Computed values

Crystal  Space group  Functional  Energy of formation [eV per atom]
TiNbMnCo  P4mm  r²SCAN  -0.2
Sr4PbO5  I4  r²SCAN  -2.6
TmScGe2O7  C2  r²SCAN  -2.8
BaThSb2  R-3m  r2SCAN+rVV10  -1.3
NaAmW2O8  I-4  r²SCAN  -2.6
YScCSe  P6_3mc  r²SCAN  -1.4
BaRhIn4  Pmma  r²SCAN  -0.5
Mg4HfPt5  P4/mmm  r²SCAN  -0.9
Ti2FeNiRh2Al2  P-4m2  r²SCAN  -0.8
Ta5V5Si6  Amm2  r²SCAN  -0.7
YCuSnTe2Se  Cmcm  r2SCAN+rVV10  -0.9
Sc2Ga8Al  P4/mmm  r²SCAN  -0.3
AuPaBr6  P-1  r2SCAN+rVV10  -1.2
Ba4GaIr2O10  Cmc21  r²SCAN  -2.1
RaLaCoIrO6  P1  r2SCAN+U  -2.2
PtAg2Au5  Pbam  r²SCAN  -0.1
AmZnPO  R-3m  r²SCAN  -1.8
Gd2US5  Pnma  r²SCAN  -2.2
Ir2Ga  C2/m  r²SCAN  -0.2
Nb6W2Mo  C2/m  r²SCAN  0.0
Ag7Au5  Pmm2  r²SCAN  -0.1
Rb2PmTbO4  P2/m  r²SCAN  -2.9
LiCu5Br12  C2/m  r2SCAN+rVV10  -0.5
Zr2Cu3Ga4  Cmce  r²SCAN  -0.4